DFT results

| formula | symmetry | case | theory | result |
|---|---|---|---|---|
| Ni$_3$Co$_3$Ru$_2$Ta$_2$Ti$_2$ | #160 | superlattice period 1 + 1 | BEEF-vdW | density of states within about 0.4 eV of the Fermi level 1.351 states/eV per atom |
| RhRuHf$_2$ | #123 | superlattice period 2 + 2 | DFT-r2SCAN | volume 16.9 Å³ per atom |